Simulation summary

At the HSE06 on r2SCAN geometries level, an H atom (neighbours Ga at 1.65 Å (which has 3 O), Zn at 1.94 Å (3 O); nearest O at 2.58 and 2.74 Å) at an O vacancy holding one H (charge 0; as H on metal; the missing O was bonded to 1 In, 1 Ga and 1 Zn; nearest metals Ga at 1.9 Å, Zn at 2.3 Å, In at 2.3 Å, Zn at 2.7 Å and In at 3.2 Å) in low-density amorphous InGaZnO4 (5.24 g/cm³) (remark: a learned potential made the glass; it may ionize in a larger cell; this form is never the stable one in HSE06) shows a net s spin on the atom (in its PAW sphere) of 0.009 electrons.
According to r²SCAN, a Zn atom (neighbours O at 1.89, 1.93, 2.01 and 2.01 Å; nearest metal Ga at 2.81 Å; 4.57 Å from the defect) at an O vacancy (charge +1; the missing O was bonded to 2 Ga and 1 Zn; nearest metals Ga at 1.7 Å, Ga at 1.8 Å, Zn at 2.6 Å, Zn at 3.2 Å and Ga at 3.3 Å) in amorphous In-Ga-Zn oxide (In:Ga:Zn = 1:3:6) (remark: a learned potential made the glass; this form is never the stable one in HSE06) has a net s spin on the atom (in its PAW sphere) of 0.002 electrons, a net p spin on the atom (in its PAW sphere) of 0.002 electrons and a net d spin on the atom (in its PAW sphere) of 0.002 electrons.